When AlPt6Mn in P4/mmm, #123 is calculated with r²SCAN, the sizes of spin moments (with spin-orbit coupling, Mn) is 4.07 μB, the sizes of spin moments (with spin-orbit coupling, Pt) is 0.09 μB and the net spin moment (with spin-orbit coupling) is 4.48 μB per formula unit. When IrNiFe4Si2 in P-4m2, #115 is calculated with r²SCAN, the sizes of spin moments (with spin-orbit coupling, Ni) is 0.56 μB, the sizes of spin moments (with spin-orbit coupling, Ir) is 0.35 μB and the net spin moment (with spin-orbit coupling) is 10.72 μB per formula unit. We ran r2SCAN+rVV10 on TlCuScCl6 in C2 and found that its sizes of spin moments (with spin-orbit coupling, Cu) is 0.57 μB. We ran r²SCAN on PtFeY2C in P4/mmm, #123 and found that its sizes of spin moments (with spin-orbit coupling, Fe) is 1.99 μB. When Pu2CeK2S6 in C2/m, #12 is calculated with r2SCAN+rVV10, the sizes of spin moments (with spin-orbit coupling, Ce) is 0.70 μB, the sizes of spin moments (with spin-orbit coupling, Pu) is 4.31 μB and the net spin moment (with spin-orbit coupling) is 9.68 μB per formula unit. When NpLa3Tl4S8 in R-3m, #166 is calculated with r2SCAN+rVV10, the sizes of spin moments (with spin-orbit coupling, Np) is 3.47 μB. We ran r²SCAN on Mn2Pd2Au in C2/m and found that its sizes of spin moments (with spin-orbit coupling, Mn) is 4.12 μB. We ran r²SCAN on Cr2CoTl2Se6 in C2/m, #12 and found that its sizes of spin moments (with spin-orbit coupling, Cr) is 2.86 μB and its net spin moment (with spin-orbit coupling) is 5.42 μB per formula unit.